Calculated properties

Calculations on CsRbNa2Be2F8 (space group P3) with PBEsol+D3(BJ) yield an E_f of -3.01 eV atom⁻¹.
With MACE-MPA-0+D3(BJ) (machine-learned potential), we obtain for Sr2ZrPbO6 (space group Fm-3m) a K0 of 142 GPa.
With GGA-PBEsol, we obtain for a Si-for-Ga substitution (site 1 of 2) in InGa2AlO6 (space group Cm) (1 out of 6) a substitution energy of -0.99 eV.
With DFT-LDA, we obtain for Hf4CN2 (space group I4/mmm) an atomic volume of 13.0 Å³/atom.
Calculations on In5AlP6 (space group Pm) with HSE06@PBE yield a computed largest spacing between adjacent energy levels near the Fermi level of 1.431 eV and a computed HOMO-LUMO gap of 1.431 eV.
With GGA-PBE, we obtain for CdZnSeS (space group Pmm2) an a of 4.072 Å, a cell parameter along the b axis of 4.120 Å and a lattice parameter c of 5.881 Å.
With GGA-PBE, we obtain for the (11-20) surface of LuAlO3 (space group R3c) (slab thickness = 7.9 Å) an ionization energy of 6.20 eV.
With PBE+D3(BJ), we obtain for Mo2S3Se (space group Cm) an a of 25.11 Å, a cell parameter along the b axis of 3.179 Å, a lattice parameter c of 5.501 Å, a ρ_calc of 5.686 g/cm^3, an average distance from each atom to its closest neighbor of 2.419 Å and a conventional unit-cell parameter β of 102.6 °.